At the LDA level, Mg2Cd3S4Te [R3m] shows a calculated widest gap near the Fermi level of 0.213 eV and a calculated gap between filled and empty levels of 0.213 eV.
According to rev-vdW-DF2, a nanosheet of W2ReS6 [Cm] (1 ML) has a work function of 4.25 eV.
According to r2SCAN, substitutional iron on the beryllium site (Fe_Be) in zinc-blende BeTe (sublattice concentration 1/16) has a lattice constant a of 5.688 Å, a mean distance from the doped site to its 4 nearest neighbours of 2.596 Å and a change in volume per atom of 1.622 %.
At the BEEF-vdW level, Sn2Ge6Se6TeS [Imm2] shows a calculated band gap of 0.70 eV.